[HSE06 hybrid DFT] BaCu3 (space group R-3m, rhombohedral) (remark: doubtful): Fermi-surface average of v_F = 6.047 10⁵ m/s
[HSE06 hybrid DFT] Hf2MnRh (space group P4/mmm, tetragonal), under uniaxial strain of +1.6% in the [110] direction (remark: doubtful): Fermi-surface average of v_F = 4.658 10⁵ m/s
[HSE12s] Ni2CuGa (space group P4/mmm, tetragonal) (remark: doubtful): Fermi-surface average of v_F = 5.896 10⁵ m/s
[DFT (PBEsol)] α-VIr (space group Cmmm, orthorhombic), under uniaxial strain of -0.5% in the [100] direction: Fermi-surface average of v_F = 2.790 10⁵ m/s, energy difference ΔE with respect to the unstrained lattice = 0.240 meV atom⁻¹, axial stress under uniaxial loading (tensile positive) = -1.399 GPa
[DFT (PBEsol)] ScCoC2 (space group Amm2, orthorhombic) (remark: doubtful): Fermi-surface average of v_F = 2.417 10⁵ m/s
[HSE06 hybrid DFT] SrSbAs (space group P3m1, trigonal) (remark: doubtful): Fermi-surface average of v_F = 5.697 10⁵ m/s
[r2SCAN meta-GGA] L12 TiPt3: Fermi-surface average of v_F = 2.656 10⁵ m/s, direction-averaged Drude plasma frequency = 2.504 eV, ρ_0λ averaged over transport directions = 37.36 10⁻¹⁶ Ω m²
[r²SCAN+rVV10] CaZn2Sn (space group Fm-3m, cubic) (remark: doubtful): Fermi-surface average of v_F = 7.015 10⁵ m/s
[rev-vdW-DF2] Al3Y (space group Pm-3m, cubic), using the Mg3Y cell parameters (remark: doubtful): Fermi-surface average of v_F = 5.477 10⁵ m/s
[HSE06 hybrid DFT] ZrVAl2 (space group P4/mmm, tetragonal) (remark: doubtful): Fermi-surface average of v_F = 4.527 10⁵ m/s
[r2SCAN meta-GGA] RhPt (space group P4/mmm, tetragonal) (remark: doubtful): Fermi-surface average of v_F = 3.996 10⁵ m/s
[OFR2] Ca2AgSn (space group P4/mmm, tetragonal) (remark: doubtful): Fermi-surface average of v_F = 7.075 10⁵ m/s